DFT results

DFT (r2SCAN) predicts that CaLa2H8 [P-3m1] has a volume of 12.0 Å³/atom.